Computed values

According to r2SCAN+rVV10, an unsupported 8-cation-layer (011) slab cleaved from ferroelectric o-Hf0.5Zr0.5O2 (Pca21) (polar axis c, Hf and Zr in alternate planes, with 1 × (O replaced by NH) on each face per 37 Å² cell) (remark: not checked against measurements; it may have no barrier to the lower form; only metastable) has a spacing between cation layers 7 and 8 (counted from the polarization's positive face) of 1.540 Å. According to r2SCAN+rVV10, an unsupported 10-cation-layer (111) slab cleaved from ferroelectric o-HfO2 (Pca21) (polar axis c, bare) (remark: not checked against measurements) has a spacing between cation layers 7 and 8 (counted from the polarization's positive face) of 2.959 Å, a spacing between cation layers 8 and 9 (counted from the polarization's positive face) of 2.958 Å and a spacing between cation layers 9 and 10 (counted from the polarization's positive face) of 2.944 Å.